Simulation summary

At the ωB97M-V//r2SCAN+rVV10 level, Si(nPr)(OMe)3 adsorbed on bare α-MoO3(010) (coverage 0.77 per nm², reacted: split into SiC3H9O3 (on Mo and O) and C3H7O (with O from the surface, unbound), 1 Si-C bond opened) (remark: not checked against measurements; other products may be lower) shows a reactive adsorption energy from the gas (negative if exothermic) of -1.40 eV. According to r2SCAN ΔSCF, an O atom (neighbours Zn at 2.05 Å (which has 5 O), In at 2.12 Å (5 O), In at 2.17 Å (5 O), Zn at 2.19 Å (4 O); 2.44 Å from the defect) at an O vacancy holding two H (charge 0; as two H on metals; the missing O was bonded to 1 In and 3 Zn; nearest metals Zn at 1.9 Å, Zn at 1.9 Å, In at 2.1 Å, Zn at 2.2 Å and In at 3.6 Å) in a-InGaZnO (In:Ga:Zn = 5:1:6) (remark: not checked against measurements; a learned potential made the glass) has a core-level O 1s binding-energy shift (relative to its element's mean in the defect-free film) of -0.08 eV. According to HSE06+rVV10 on r2SCAN+rVV10 geometries, individual Cu atom on a free-standing 1H-WS2 membrane with a defect cut from its upper face by removing one W and three S atoms bonded to it (remark: the same calculation in r2SCAN+rVV10 missed its lab check) has a binding energy (at its deepest site, against the free atom, positive if bound) of 3.58 eV, an energy relative to the free atom (at the transition state for passing through) of -3.49 eV, an energy relative to an adatom on the pristine sheet (at its deepest site) of -2.62 eV and an energy relative to an adatom on the pristine sheet (at the transition state for passing through) of -2.53 eV. At the LAK on r2SCAN geometries level, an In atom (bonded to 5 O; 3.47 Å from the defect) at interstitial H (charge -1; as H on metal; nearest metals Ga at 1.6 Å, Ga at 2.1 Å, Zn at 3.3 Å, In at 3.3 Å and Ga at 3.3 Å) in InGaZnO4 (amorphous) (remark: such values missed their lab check, which had only other elements; a learned potential made the glass; usually not the lowest form at this charge; the sign means little, as η is near 1) shows a quadrupole coupling C_Q of ¹¹⁵In of -196 MHz. At the DD-PBE0 on HSE06 geometries level, a Ti substitutional on Si adjacent to a vacant N site in β-silicon nitride (charge -2, spin 1/2, on the N site with 3 Si at a mean 1.74 Å, about Cs symmetry, nucleus: Si with 4 N at 1.68 to 1.75 Å, 3.29 Å from the atom with the most spin) shows a net spin on the atom (in its Voronoi cell) of 0.005 electrons. At the r2SCAN level, a threefold-coordinated Si atom (Si_3≡Si•) near the interface of Al-doped HfO2/SiO2 on Si(001) (0.7 Å into the Si from interface 1, the upper (001) face of Si against SiO2, Fermi level at the VBM of Si, against H2 molecules) (remark: one site in one model; not checked against measurements) shows a formation energy from the H-passivated site (charge +1) of 1.20 eV, a formation energy from the H-passivated site (charge 0) of 1.05 eV and a formation energy from the H-passivated site (charge -1) of 1.64 eV. At the ωB97M-V/SMD//B3LYP-D4 level, the aqueous oxidation of the Si-H bond of Si(AsH2)(SiH3)(OH)-H (a cluster model of silicon with arsenic) by peracetic acid (extra explicit H2O: 3, etchant: 1 mol/L, mechanism: one-step oxidation) (remark: this method missed its lab check) shows a Gibbs energy of the reactant complex relative to the separated reactants (25 °C) of 17.1 kJ/mol, a Gibbs energy of the transition state relative to the separated reactants (Si-O forms, H-O forms, Si-H breaks, O-O breaks and H transfer, 25 °C) of 116.1 kJ/mol and a Gibbs energy of the product complex relative to the separated reactants (25 °C) of -428.7 kJ/mol. At the PBEsol level, the band of the bend of SiH bonded to three Si (2 modes per cell) at the reacting site before the step H* + H* → H2(g) (at neighbouring atoms of two dimers in one row (Si-H and Ge-H)) on otherwise bare Si(001)-2×1 (supercell cross-section 2.4 nm²) shows a harmonic wavenumber (intensity-weighted mean) of 581 cm-1. At the one-shot HSE06 on r2SCAN+rVV10 orbitals and geometries level, a free-standing (100) slab of nonpolar orthorhombic (Pbcn) HfO2 with 6 cation layers (indexed in a 4.9 × 5.7 × 5.2 Å basis, double-sided replacement of oxygen with NH, 1 per side per 30 Å² cell) (remark: not checked against measurements; sensitive to the arrangement of H; the k-mesh can miss a band edge) shows an ionisation energy (mean of both faces) of 6.82 eV, an electron affinity (mean of both faces) of 1.55 eV and a calculated band gap (counting any surface states) of 5.3 eV. At the HSE06 level, a single Si vacancy in the near-interface region of HfO2 on (001)-oriented Si (Si region, 3.1 Å from its upper (001) boundary with HfO2 (interface no. 1), 4 Si in the site's first coordination shell) (remark: one site in one model; includes a wider rearrangement of the stack; this method missed its lab check; includes rebonding) shows a mass-weighted displacement ΔQ between the charge states (0/-2) of 17.1 amu^½ Å. According to transition-state theory on HSE06-D3(BJ)//r2SCAN+rVV10, the reaction C3H9OSi* + H* → C3H10OSi at a full inhibitor layer of (dimethylamino)trimethylsilane (bound by SiMe3(NMe2) + H* → SiC3H9* + C2H7N; 2.7 per nm²) on OH-terminated amorphous Al2O3 (7.2 OH nm⁻²) (simulation cell cross-section 1.11 nm²) (remark: r2SCAN+rVV10 missed its lab check on layers' densities and losses; one patch of a glass that a learned potential made; the slab has a lower form) has a log10 of the net rate per site in s⁻¹, ignoring competing reactions (150 °C) of 0.3, a log10 of the net rate per site in s⁻¹, ignoring competing reactions (250 °C) of 3.9, a log10 of the net rate per site in s⁻¹, ignoring competing reactions (350 °C) of 6.3 and a log10 of the net rate per site in s⁻¹, ignoring competing reactions (450 °C) of 8.0. According to r2SCAN+rVV10, Sr4Ti3O10 in the Ruddlesden-Popper structure with lanthanum on strontium sites and aluminum on titanium sites (2 La and 2 Al in 2 formula units) (most stable arrangement identified, C2 cell fully relaxed at 0 GPa) (remark: not checked against measurements) has an effective coordination number of La of 11.8, a largest displacement of La from its ideal site of 0.02 Å, a mean bond length of Al of 1.907 Å, a shortest bond of Al of 1.883 Å, an effective coordination number of Al of 6 and a largest displacement of Al from its ideal site of 0.04 Å. At the HSE06-D3(BJ)//r2SCAN+rVV10 level, the etch step (*O)3Si(CH3) + HF(g) → (*O)3SiF + CH4(g) (HF replacing CH3) on amorphous SiO2 with 4.1 Si-CH3 per nm² (one Si at the site coordinated before the step to O at 1.62, 1.64 and 1.67 Å and C at 1.85 Å, 1.45 nm² simulation cell) (remark: not checked against measurements; one patch of a glass that a learned potential made; one site of one small amorphous model) shows an adsorption energy before reaction (negative if bound) of -0.40 eV. At the r2SCAN with semicore states level, an O atom (bonded to 2 In, 1 Ga and 1 Zn at 1.91 to 2.39 Å) in amorphous In-Ga-Zn oxide (In:Ga:Zn = 2:2:1) (defect-free, quenched sample 1) (remark: such values missed their lab check; a learned potential made the glass) shows a quadrupole coupling C_Q of ¹⁷O of -1.78 MHz. According to ωB97X-D3(BJ), the gas-phase addition reaction of VOCl3 with NH3 giving V(NH2)(OH)Cl3 has a Hirshfeld charge on the V in the product of 0.44 e. According to optB88-vdW//r2SCAN+rVV10, the reaction HfCl4 → HfCl3* + Cl* at a full inhibitor layer of isopropanol (bound by iPrOH → C3H7O* + ½ H2; 4.0 per nm²) on bare W(110) (1.48 nm² cell) (remark: not checked against measurements; the inhibitors move aside, over an unknown barrier) has a reaction energy (from the separated reactants to the adsorbed products) of -0.73 eV. At the r2SCAN level, an asymmetric grain boundary in Os2Al3-type Ru2Al3 with boundary planes (1 0 -3) and (-5 3 6) and a misorientation angle of 90° shows an excess volume per area of 0.32 Å, a shortest Al-Al distance of 2.48 Å, a shortest Al-Ru distance of 2.33 Å and a shortest Ru-Ru distance of 2.50 Å. At the HSE06 level, nitrogen vacancy near the Si4O5N2/Si(001) interface (1.7 Å from interface 1 in a-Si4O5N2, coordinated by 3 Si) (remark: one site in one model; one charge is only metastable; a lower state of another sort isn't counted; this method missed its lab check; includes rebonding) shows a mass-weighted displacement ΔQ between the charge states (+1/0) of 7.5 amu^½ Å. According to RPBE on r2SCAN geometries, 1/2[1-10](111) slip in cobalt disilicide (space group Fm-3m, No. 225) (slip between atomic layers separated by 1.53 Å) (remark: not checked against measurements) has a unstable stacking fault energy (also relaxed sideways) of 1318 mJ/m². According to LAK on r2SCAN geometries, an O atom (bonded to 2 In and 1 Ga; 3.65 Å from the defect) at interstitial H (charge -1; as H on metal; nearest metals In at 1.8 Å, In at 2.0 Å, Ga at 2.8 Å, In at 3.0 Å and In at 3.6 Å) in amorphous oxide of In and Ga in the atomic ratio 1:2 (remark: such values missed their lab check; a learned potential made the glass; usually not the lowest form at this charge; includes a lasting rearrangement of the glass) has a quadrupole coupling C_Q of ¹⁷O of 4.26 MHz. At the ωB97M-V//ωB97X-D3(BJ) level, the gas-phase fragmentation of the rearranged CHFBr2⁺ cation to H⁺ and neutral CFBr2 (remark: not checked against measurements) shows a dissociation energy at 0 K of 7.27 eV. At the r2SCAN+rVV10//rev-vdW-DF2 level, the reaction SiH2I* → SiHI* + H* on Si-terminated TiSi(210) (axes b < c < a) (remark: the same calculation in rev-vdW-DF2 missed its lab check) shows an activation barrier from the adsorbed reactant of 0.39 eV. According to PBEsol on rescaled r2SCAN geometries, an unsupported (100) film with a thickness of 3.04 nm, made of copper (space group Fm-3m, No. 225) (number of atomic layers: 17, T: 300 K, transport axis: [011]) (remark: not checked against measurements) has a ballistic conductance per width of 46.2 G₀/nm, a ballistic conductance per cross-sectional area of 1.18 ×10¹⁵ S/m², a ratio to the bulk's ballistic conductance per area of 0.999 and a ratio to the bulk's conductivity (at the same constant relaxation time) of 0.951. At the PBE0-D3(BJ) level, gaseous Sn(OH)2 shows a dipole moment of 2.50 D, a HOMO energy of -7.54 eV, a calculated HOMO-LUMO gap of 5.51 eV, a zero-point energy of 68.7 kJ/mol, a standard entropy at 298 K of 297 J/(mol K) and a harmonic wavenumber of the strongest infrared band of 582 cm-1.